According to r2SCAN+rVV10, Sr2TiO4 in the Ruddlesden-Popper structure with 2 substitutional Ba on the Sr sublattice per 4-formula-unit cell (lowest arrangement found, stress-free, space group Pmma) (remark: not checked against measurements) has an average Sr bond length of 2.678 Å, a shortest Sr bond length of 2.457 Å, an effective coordination number of Sr of 8.7, a greatest distance of any Sr atom from its ideal site of 0.06 Å, an average Ba bond length of 2.747 Å and a shortest Ba bond length of 2.618 Å.
According to CCSD(T)//ωB97X-D3(BJ), the gas-phase dissociative electron attachment e⁻ + SiO(OH) → Si(OH)⁻ + O (remark: not checked against measurements) has a thermodynamic threshold (T = 0 K) of 5.24 eV.
According to PBEsol, the W vacancy at the 1/2⟨111⟩ 71° mixed dislocation in cubic W (space group Im-3m) (dislocation with b = 1/2⟨111⟩ lying along ⟨111⟩ in the (110) slip plane, defect–image distance 8.2 Å along the line) has a distance of the lowest-energy site from the dislocation core centre of 1.2 Å and an excess Voronoi volume of the lowest-energy site, evaluated in the undecorated dislocation core of -3.1 %.
At the HSE06 (relaxed in HSE06) level, interstitial Cl in non-crystalline In-Ga oxide of metal ratio In:Ga = 1:2 (at a site hosting a chloride anion at q = -1, Cl coordinated to Ga (2.47 Å) and In (2.50 Å), EF = EC, ½Cl2 reference) (remark: a learned potential made the glass; not checked against measurements; one site in one model) shows a defect formation energy, q = -1 of -0.39 eV.
At the r2SCAN+rVV10 level, the reaction HfCp(NMe2)3 → Hf(C5H5)(NMe2)2* + NMe2* (HfCp(NMe2)3 = (cyclopentadienyl)tris(dimethylamido)hafnium) at a full inhibitor layer of trimethylamine (bound by NMe3 → C3H8N* + ½ H2; 3.2 per nm²), less one molecule per cell, on clean ruthenium (0001) surface (A = 1.57 nm² per cell) (remark: not checked against measurements; an unconfirmed saddle; the inhibitors move aside, over an unknown barrier) shows an apparent barrier (transition state vs. separated reactants) of 0.70 eV, an Ea from the adsorbed state of 1.78 eV and a TS energy on the inhibited surface relative to that on the uninhibited surface, each at its best site of 3.19 eV.
According to r2SCAN+rVV10, planar-constrained hexagonal h-GaN with 8.33% of the cations replaced by B (in-plane lattice fixed to that of wurtzite (0001) at +1% biaxial strain, one Ga44B4N48 special quasirandom structure) (remark: not checked against measurements) has an energy referenced to the wurtzite film of 449.2 meV per formula unit.
At the rev-vdW-DF2//r2SCAN+rVV10 level, the reaction [C2H3O2]* + Ru(EtCp)(NC4H4) → EtCp* + [C2H3O2]Ru(NC4H4) (Ru(EtCp)(NC4H4) = (ethylcyclopentadienyl)(pyrrolyl)ruthenium) at a full inhibitor layer of acetic acid (bound by AcOH + OH* → C2H3O2* + H2O; 3.4 per nm²), less one molecule per cell, on amorphous SiO2 with 4.1 OH per nm² (1.45 nm² cell) (remark: not checked against measurements; one patch of a glass that a learned potential made; the slab has a lower form) shows a reaction energy to the adsorbed products, relative to the separated reactants of 1.34 eV and an overall energy change of reaction from isolated reactants to isolated products of 2.79 eV.
At the r²SCAN level, an O atom (bonded to 3 In and 1 Ga; 3.14 Å from the defect) at interstitial H (charge +1; as a hydroxyl; nearest metals In at 2.5 Å, In at 2.7 Å, In at 2.7 Å, In at 2.9 Å and Ga at 2.9 Å) in amorphous oxide with a metal composition of In:Ga:Zn = 3:2:1 (remark: such values missed their lab check; a learned potential made the glass) shows an oxygen-17 quadrupolar coupling C_Q of -2.80 MHz and an electric field gradient asymmetry parameter of 0.30.
At the r²SCAN level, an N vacancy near the interface of Si3N4 on the polar faces of GaN (5.3 Å into the amorphous Si3N4 from interface 2, the N face, (000-1), of GaN against Si3N4, total charge +2, reaction: H in the N vacancy → the vacancy + H on a nearby anion) (remark: one path at one site in one model; a route with other bond changes is lower; only H's modes are counted; not checked against measurements) shows a ZPE correction to the forward barrier (H) of -0.059 eV, a zero-point vibrational energy (ZPVE) correction to the forward barrier height, deuterium case of -0.042 eV, a zero-point correction to the reverse barrier with hydrogen of -0.157 eV, a ΔZPE of the reverse barrier with deuterium of -0.111 eV, a ZPE(final state) − ZPE(initial state), H isotope of 0.098 eV and a reaction ZPE change, products minus reactants, with D of 0.069 eV.
According to HSE06, a defect pair of Fe on the Ga site and a N vacancy in GaN (charge +1, spin 5/2, about Cs symmetry, nucleus: Ga with 3 N at 1.92 Å, 3.23 Å from the atom with the most spin) (remark: the isotropic part lacks core polarization) has a gallium-69 contact hyperfine constant of 11.0 MHz and an anisotropic part (A∥ − a_iso)/2 of the ⁶⁹Ga hyperfine interaction of 1.74 MHz.
At the HSE06 level, a defect pair of N on the O site and an In vacancy in monoclinic GaInO4Zn (space group P2/m) (cations ordered, energetically most favourable configuration at each charge) (remark: depends on the cell's size; not checked against measurements) shows a charge-state +2 relaxation volume, Fermi level pinned to the valence band edge of 15.8 Å3, a relaxation volume in charge state +2 with the Fermi level at the conduction band minimum of 23.1 Å3, a slope of defect formation energy vs. (001) biaxial tensile strain, charge state +2, Fermi level at VBM of 220 meV/% and a strain coefficient of the formation energy for uniaxial stress along [100], tension positive, charge state q = +2, EF = VBM of -5 meV/%.
At the ωB97M-V/SMD//B3LYP-D4 with no outer waters level, aqueous [In(OH)3(H2O)3] (octahedral, singlet) shows a lowest In–hydroxide bond order (Wiberg) of 0.52, a greatest Wiberg bond index from In to a hydroxido ligand of 0.54, a lowest In–H2O bond order (Wiberg) of 0.20 and a largest Wiberg index between indium and any aqua ligand of 0.22.
According to ωB97X-D3(BJ), gaseous HfBr(NMe2)2⁺ (singlet, cation of: bromobis(dimethylamido)hafnium) has a Hf-Br internuclear distance of 2.458 Å, a center-to-ligand d_min(Hf–N) of 1.949 Å, a longest center-to-ligand Hf–N distance of 1.962 Å, a minimum bond angle θ(Br–Hf–N) of 111 °, a ∠(Br–Hf–N)_max of 113 ° and a θ_N-Hf-N of 111 °.
According to ωB97M-V//ωB97X-D3(BJ), the gas-phase dissociation Mg(thd)⁻ → Mg + thd⁻ (thd: 2,2,6,6-tetramethyl-3,5-heptanedionato) (remark: not checked against measurements) has an energy change on dissociation at 0 K of 1.09 eV.
According to r2SCAN+rVV10, a Si atom (bonded to N and 3 C) of intact adsorbed SiMe3(NMe2) on adsorbate-free Mo(110) (adsorbed at an areal density of 0.89/nm²) (remark: at best metastable, as a reacted form is lower) has a Si–N bond length of 1.82 Å, a Si-C bond length (min) of 1.86 Å, a maximum Si–C bond length of 1.88 Å and a height z (z = 0 at the top heavy atom of the adsorbate-free surface) of 3.5 Å.
According to r²SCAN, an O atom (bonded to 2 In, 1 Ga and 1 Zn; 3.82 Å from the defect) at an O vacancy holding two H (charge 0; as two H on metals; the missing O was bonded to 2 In and 2 Zn; nearest metals Zn at 2.0 Å, In at 2.1 Å, In at 2.2 Å, Zn at 2.5 Å and Zn at 3.4 Å) in amorphous oxide with a metal composition of In:Ga:Zn = 2:1:1 (remark: such values missed their lab check; a learned potential made the glass) has an oxygen-17 quadrupolar coupling C_Q of 1.83 MHz and an electric field gradient asymmetry parameter of 0.41.
According to ωB97M-V//PBE0-D3(BJ), the gas-phase reaction GeCl2(NH3) → GeCl2 + NH3 (remark: not checked against measurements) has a BDE_298 of 83.8 kJ mol⁻¹, a Gibbs free energy of reaction at 298 K and 1 bar of 44 kJ mol⁻¹, a Gibbs free energy of reaction at 500 K and 1 bar of 17 kJ mol⁻¹ and a Gibbs free energy of reaction at 700 K and 1 bar of -10 kJ mol⁻¹.
At the transition-state theory on optB88-vdW//r2SCAN+rVV10 level, tetrakis(dimethylamido)hafnium adsorbed on a full inhibitor layer of 3-hexyne (bound by hexyne + H* → C6H11*; 2.7 per nm²), less one molecule per cell, on amorphous TiO2 surface with an OH density of 4.1 nm⁻² (A = 1.46 nm² per cell) (remark: not checked against measurements; it binds more strongly between the inhibitors; one patch of a glass that a learned potential made; rates may be too high at low temperature; with estimated vibrations) shows an activation energy for molecular desorption from the Arrhenius equation at 250 °C of 1.01 eV, a log10 of the rate coefficient for molecular desorption in s⁻¹ at 150 °C of 7.0, a log10 of the rate coefficient for molecular desorption in s⁻¹ at 250 °C of 9.3 and a log10 of the rate coefficient for molecular desorption in s⁻¹ at 350 °C of 10.9.
At the r²SCAN level, a defect pair of a S substitutional and C at an interstitial site in Si (N↑ − N↓ equivalent to 1 μB at q = +1 and 0 μB at q = 0) (remark: the same atoms are lower as another defect; one charge would lose its carrier to a band; from an extrapolated curve; such barriers missed their lab check, and real ones can be far lower) shows a classical electron-capture energy barrier from the crossing of the configuration-coordinate curves, initial charge +1 of 1.54 eV.
At the optB88-vdW//rev-vdW-DF2 level, Al(N(CH3)2)2(acac)* dissociation into Al(N(CH3)2)2* and acac* on Al/Sc-terminated Al3Sc(111) (acac: acetylacetonate) (remark: the same calculation in rev-vdW-DF2 missed its lab check; DFT didn't follow the whole path) shows an ETS − EIS, with the adsorbed reactant as initial state of 0.83 eV and an Ea,app (from the gas-phase reactant) of -1.32 eV.
According to B2GP-PLYP-D3(BJ)//ωB97X-D3(BJ), the gas-phase dissociative ionization e⁻ + As(OMe)2 → As(OMe) + OCH3⁺ (rearranged) + 2 e⁻ (remark: not checked against measurements) has a thermodynamic threshold (T = 0 K) of 10.21 eV.
At the r²SCAN level, cubic AlRu (space group Pm-3m) (under uniaxial tension along [111], all other stress components relaxed) (remark: run without spin, though a magnetic state lies lower at the highest stress) shows a transverse strain perpendicular to the loading direction and to [1-10] at 1% tensile strain of -0.3 %, a transverse strain perpendicular to the loading direction and to [1-10] at 2.5% tensile strain of -0.6 %, a transverse strain perpendicular to the loading direction and to [1-10] at 5% tensile strain of -1.2 %, a transverse strain perpendicular to the loading direction and to [1-10] at 7.5% tensile strain of -1.8 %, a transverse strain perpendicular to the loading direction and to [1-10] at 10% tensile strain of -2.4 % and a transverse strain perpendicular to the loading direction and to [1-10] at 12.5% tensile strain of -3.0 %.
According to transition-state theory on rev-vdW-DF2//r2SCAN+rVV10, the reaction HfCl4 → HfCl3* + Cl* at a full inhibitor layer of CF3COOH (bound by CF3COOH → C2O2F3* + ½ H2; 6.1 per nm²), less one molecule per cell, on clean copper (111) surface (1.48 nm² surface unit cell, gas-phase pressure of 10 Pa) (remark: not checked against measurements; from a constrained structure, not a true saddle; the inhibitors move aside, over an unknown barrier; the top may be a constrained point on the way into the layer; with estimated vibrations) has an Arrhenius Ea of the reaction from the adsorbed state at 250 °C of 0.57 eV, a base-10 logarithm of the unimolecular rate constant from the adsorbed state in s⁻¹ at 250 °C of 8.5, a decadic logarithm of the reverse reaction rate constant, k in s⁻¹, at 250 °C of 3.1 and a base-10 logarithm of the per-site forward rate in s⁻¹ at 250 °C, assuming no reverse reaction of -0.3.
According to r2SCAN+rVV10, a 180° domain wall on the (100) plane of Pca2_1 HfO2 (with the tetragonal pattern reversed and the polar layers in register, strained across the polar axis by 0% along a and -1.5% along b) (remark: not checked against measurements) has a calculated energy band gap (of a single domain, on the supercell's k-mesh) of 4.99 eV, a calculated energy band gap (with the walls, on the supercell's k-mesh) of 4.72 eV, a valence band edge relative to the single-domain value of 0.19 eV and a conduction band offset relative to a single domain of -0.08 eV.